Simulation summary

ScGa2InN4 (space group Pmm2) / r²SCAN / formation energy: -0.77 eV/atom
cubic ZnCoPtTa (space group F4̄3m) / HSE (remark: not the ground state; doubtful: it includes the strain energy of another functional's geometry) / formation energy: -0.61 eV/atom
RbErS2 (space group R-3m), at 6 GPa / PBEsol+SOC / net magnetization: 0.72 Bohr magnetons per atom
MoAsO5 (space group C2/c), at 4 GPa / PET-OMat-S (machine-learned potential) / V/N: 12.9 Å³ per atom